Formula & Symmetry & Method & Distance to the next valence band [eV] \\
\hline
SrNa$_{4}$Sb$_{2}$ & R-3m, rhombohedral & r²SCAN+rVV10 & 0.05 \\